Simulation summary

r2SCAN+U gives CuPt3O6 in Cmmm an average partial charge on copper by Bader partitioning of 1.19 e, an average partial charge on platinum by Bader partitioning of 1.42 e and an average partial charge on oxygen by Bader partitioning of -0.91 e.

r2SCAN+rVV10 shifted to the HSE06 gap gives C18H20N4O8 in P-1, no. 2 a direct absorption edge (α = 1 μm⁻¹) of 3.72 eV, a theoretical onset–gap separation (E_onset − E_gap) of 0.52 eV, a direct absorption edge (α = 10 μm⁻¹) of 4.01 eV, a coefficient of direct absorption for 589 nm light of 0.00 per μm and an ideal solar conversion efficiency of a 0.5 micron thick PV cell without phonon-assisted absorption of 1.1 %.

r2SCAN+rVV10 gives Ba6BiSb2Br3 in C2/m, no. 12 a cell volume per atom of 41.8 Å³/atom.

r2SCAN meta-GGA predicts that Y3Ni8Rh in R-3m has a mean Bader atomic volume of yttrium of 14.3 Å³, a mean Bader atomic volume of nickel of 13.9 Å³ and a mean Bader atomic volume of rhodium of 19.9 Å³.

r2SCAN meta-GGA predicts that L10 PdAu in P4/mmm, no. 123 has a real part of the dielectric constant at a wavelength of 633 nm of -7.1 and an imaginary permittivity ε″ at 633 nm of 16.

r2SCAN meta-GGA gives Ba3Lu2UO9 in P-3m1, no. 164 a first-neighbor distance r(U–O) of 2.08 Å, a first-neighbor distance r(Lu–O) of 2.13 Å and a first-neighbor distance r(Ba–O) of 2.90 Å.

r2SCAN meta-GGA gives LaAu2GaSn in P4/nmm, no. 129 a N(EF) with SOC of 0.35 per eV per atom.

r2SCAN+rVV10 gives C2H8Br2N4S2Se in P21/c, no. 14 a mean Bader atomic volume of carbon of 6.4 Å³, a mean Bader atomic volume of hydrogen of 2.9 Å³, a mean Bader atomic volume of nitrogen of 16.2 Å³, a mean Bader atomic volume of selenium of 25.3 Å³, a mean Bader atomic volume of sulfur of 26.6 Å³ and a mean Bader atomic volume of bromine of 38.9 Å³.